DFT results

Compound	Space group	System	Method	Remark	Result
C4Fe4U	I4/m	-	optB88-vdW	-	mean density of states in a window of roughly ±0.2 eV centred on EF 0.981 states/eV per atom; spin polarization around the Fermi energy 30.10 %; highest spin moment of any atom 1.023 Bohr magnetons
AgMnRhSn	F-43m	-	DFT (r2SCAN)	-	mean density of states in a window of roughly ±0.2 eV centred on EF 0.446 states/eV per atom; mean Fermi velocity ⟨vF⟩ 7.037 10⁵ m/s; spin polarization around the Fermi energy -9.06 %; shear modulus (VRH average) 28.39 GPa; Young's modulus (Voigt–Reuss–Hill average) 79.53 GPa; elastic modulus C11 141.4 GPa
Cu2DyGa2	I4/mmm	constrained to the DyCu2Si2 lattice	DFT (PBEsol)	doubtful: the run may have ended in a false, metastable or unconverged electronic or spin state	mean density of states in a window of roughly ±0.2 eV centred on EF 2.071 states/eV per atom; spin polarization around the Fermi energy -74.46 %
Sc2TiGe	Cmcm	on the lattice of TiNb2Ge	DFT (r2SCAN)	-	mean density of states in a window of roughly ±0.2 eV centred on EF 0.540 states/eV per atom; spin polarization around the Fermi energy 15.73 %; shear modulus (VRH average) 67.65 GPa; Young's modulus (Voigt–Reuss–Hill average) 175.4 GPa; highest spin moment of any atom 1.727 Bohr magnetons; Hill-averaged Poisson ratio 0.297
Ir2LaZr2	I4/mmm	-	DFT (r2SCAN)	-	mean density of states in a window of roughly ±0.2 eV centred on EF 0.741 states/eV per atom
CoCuRu2Ti4	Amm2	-	optB88-vdW	-	mean density of states in a window of roughly ±0.2 eV centred on EF 0.749 states/eV per atom
CrHf2Mn	Fm-3m	ε_[111] = -2%, uniaxial	DFT (LDA)	-	mean density of states in a window of roughly ±0.2 eV centred on EF 1.394 states/eV per atom; mean Fermi velocity ⟨vF⟩ 3.378 10⁵ m/s; spin polarization around the Fermi energy -42.37 %; highest spin moment of any atom 1.389 Bohr magnetons; E_strained − E_unstrained 2.891 meV/atom; σ_uniaxial (tensile > 0) -2.707 GPa
Co7Mn	Fm-3m	ε_biax = -0.5% in the (110) plane	DFT (r2SCAN)	-	mean density of states in a window of roughly ±0.2 eV centred on EF 0.580 states/eV per atom; spin polarization around the Fermi energy -51.83 %; highest spin moment of any atom 3.202 Bohr magnetons